First-principles data

Calculations on MgGeZn2O4 (Cm, No. 8) with MACE-MPA-0 (machine-learned potential) yield a lowest zone-centre optic mode frequency (negative when imaginary) of 71.93 1/cm.